DFT results

Sb6SSe4Te4 (#8), 2D slab, 1 layer
functional: rVV10
electron effective mass m*: 0.11 mₑ

Ga3Al3As5Sb (P3m1)
functional: hybrid DFT (HSE06)
theoretical width of the largest electronic gap close to EF: 0.479 eV
theoretical HOMO-LUMO energy gap ΔEHL: 0.479 eV

ordered Mg0.6Zn0.4O (#12), point defect Al_Zn, 1 in 6
functional: DFT-PBEsol
unit cell dimension a: 9.973 Å
lattice constant b: 3.004 Å
length of lattice vector c: 7.350 Å
mean dopant-site bond length (CN = 6): 1.976 Å
ΔV_atom/V_atom: 0.956 %

TiZrHfS6 (#146)
functional: rev-vdW-DF2
mh* (harmonic average over directions): 0.653 mₑ

CoCu (R-3m)
functional: DFT-PBEsol
V/N: 11.0 A^3/atom

Pd3TaTi2Si2Ge (#6)
functional: DFT (r2SCAN)
theoretical electronic band gap: 0.00 eV

iron, slab cut parallel to the (0001) plane, about 10 Å thick, with Ni for the outermost Fe
functional: DFT-PBEsol
remark: doubtful
avg. NN distance rNN: 2.403 Å
thickness d from the bottommost to the topmost atom: 7.828 Å
distance from a substituent to the closest unsubstituted atom of the slab: 2.426 Å

Ga4YLi(11-20) (#187), 6.5 Å film
functional: DFT (r2SCAN)
remark: doubtful: it includes the strain energy of another functional's geometry
γ_surf: 1.22 J m⁻²